| Compound | Space group | Functional | Remark | Result |
|---|---|---|---|---|
| Au$_{2}$SrO$_{2}$ | I4$_{1}$/amd | r2SCAN+D3(BJ)-ATM | - | hole effective mass (harmonic mean over directions) 0.342 m₀; maximum phonon frequency at Γ (simulation cell) 554.8 cm-1 |
| ZnBa$_{2}$Te$_{2}$F$_{2}$ | P$\bar{4}$m2 | LDA (VWN) | - | hole effective mass (harmonic mean over directions) 0.611 m₀ |
| Ba6ZrSe5S3 | Fmm2 | optB88-vdW | - | hole effective mass (harmonic mean over directions) 0.681 m₀; mixing enthalpy with respect to Fm$\bar{3}$m Ba$_{6}$ZrS$_{8}$ and Fm$\bar{3}$m Ba$_{6}$ZrSe$_{8}$ 10.92 meV/atom |
| CdZn$_{2}$MgS$_{3}$Se | Cm | r²SCAN | - | hole effective mass (harmonic mean over directions) 0.448 m₀; maximum phonon frequency at Γ (simulation cell) 333.2 cm-1; mixing enthalpy with respect to Cm MgCd$_{3}$S$_{3}$Se and Cm MgZn$_{3}$S$_{3}$Se 11.93 meV/atom |
| NiCu$_{2}$SiO$_{4}$ | P2/m | PBEsol+SOC | - | hole effective mass (harmonic mean over directions) 1.776 m₀; maximum site-projected spin moment 1.485 Bohr magnetons; max. abs. orbital moment on a single atom 0.125 Bohr magnetons |
| AgBGeO$_{4}$ | I$\bar{4}$ | r²SCAN | doubtful | hole effective mass (harmonic mean over directions) 3.279 m₀ |
| BeZnIBr3 | P1 | LDA | doubtful | hole effective mass (harmonic mean over directions) 2.203 m₀ |
| Ag2MgHgF6 | R-3 | rev-vdW-DF2 | doubtful | hole effective mass (harmonic mean over directions) 8.989 m₀ |
| K2SeO3 | P-3m1 | OFR2 | - | hole effective mass (harmonic mean over directions) 3.290 m₀ |
| SrSn2Te3 | P-3m1 | MS0 | - | hole effective mass (harmonic mean over directions) 0.169 m₀ |
| Mg$_{5}$SSe$_{4}$ | I4/mmm | BEEF-vdW | doubtful | hole effective mass (harmonic mean over directions) 0.410 m₀ |
| BeKSb | P6$_{3}$/mmc | r2SCAN+SOC | - | hole effective mass (harmonic mean over directions) 0.268 m₀ |
| GaPt$_{2}$Zr$_{2}$Sb | I$\bar{4}$2d | AM05 | - | hole effective mass (harmonic mean over directions) 0.644 m₀ |
| BiTl$_{2}$YS$_{4}$ | P2/m | HLE16 | - | hole effective mass (harmonic mean over directions) 0.588 m₀ |
| Mg$_{4}$S$_{2}$SeTe | Pm | r²SCAN | - | hole effective mass (harmonic mean over directions) 0.587 m₀; maximum phonon frequency at Γ (simulation cell) 354.1 cm-1 |
| Cu$_{2}$SrSiS$_{3}$Se | P1 | rev-vdW-DF2 | - | hole effective mass (harmonic mean over directions) 1.296 m₀ |
| InTlSr$_{2}$Cl$_{2}$Br$_{4}$ | Pm | vdW-DF3-opt1 | - | hole effective mass (harmonic mean over directions) 2.020 m₀; mixing enthalpy with respect to P21/m SrInClBr$_{2}$ and P21/m SrTlClBr$_{2}$ -0.237 meV/atom |
| TiGeO4 | I-4m2 | r²SCAN | - | hole effective mass (harmonic mean over directions) 1.936 m₀ |
| BiAu$_{2}$K$_{3}$CsSb | Pm | r²SCAN | doubtful | hole effective mass (harmonic mean over directions) 2.170 m₀ |
| Hf$_{2}$Sc$_{2}$O$_{7}$ | C2/m | PBEsol | - | hole effective mass (harmonic mean over directions) 1.875 m₀ |
| Al$_{3}$In$_{3}$P$_{5}$Sb | Cm | PBEsol | - | hole effective mass (harmonic mean over directions) 0.259 m₀; Hill shear modulus 34.19 GPa; E$_{VRH}$ 88.13 GPa; Poisson's ratio (Hill) 0.289; H$_{V}$ (empirical estimate) 5.163 GPa |
| ZrLaPO$_{6}$ | P312 | r2SCAN+D3(BJ)-ATM | - | hole effective mass (harmonic mean over directions) 1.165 m₀ |
| La$_{2}$MgSiO$_{6}$ | C2/m | r²SCAN | - | hole effective mass (harmonic mean over directions) 1.718 m₀ |
| AuScO$_{2}$ | R$\bar{3}$m | mTASK | - | hole effective mass (harmonic mean over directions) 0.430 m₀ |